First-principles data

r2SCAN on HSE06 geometries run on baddeleyite (zirconium oxide), fluorine at the oxygen position complexed with an interstitial fluorine atom, charge -1, spin 1/2, on the O site with 3 Zr at a mean 2.09 Å, about C1 symmetry, nucleus: Zr with 7 O at 2.07 to 2.32 Å, 3.37 Å from the atom with the most spin (remark: hardly checked against measurements for such a metal; the orbital term is left out, and may be large; the isotropic part lacks core polarization; in a test radical the isotropic part was over 25% off the all-electron value) finished: Zr-91 spin-dipolar hyperfine constant A_dip (A∥ = A_iso + 2A_dip) = 2.49 MHz